First-principles data

1. orthorhombic Rb2AgPS4 (space group Fddd): r2SCAN+rVV10 mean atomic volume 28 Å3/atom